At the r²SCAN level, the tetragonal Ni1 V1(110) surface [P4/mmm, #123] (nonmagnetic calculation) shows a work function of 4.38 eV.